{"formula": "BaSn2SrZn2", "sg": "P-3m1", "xc": "r2SCAN meta-GGA", "enthalpy of formation [eV/atom]": -0.63}
{"formula": "ordered AlP0.8As0.2", "sg": "I-4m2", "case": "at p = 1 GPa", "xc": "PET-OMat-S (machine-learned potential)", "mean atomic volume [Å³ per atom]": 21.1}
{"formula": "Cu2GeSSe2", "sg": "Imm2", "xc": "TASK", "DOS within ~0.2 eV of E_F [states/eV per atom]": 0.134}
{"formula": "Au2Pt3", "sg": "P-3m1", "case": "+3% biaxial strain parallel to (11-20)", "xc": "DFT (PBEsol)", "calculated band-gap energy [eV]": 0.00}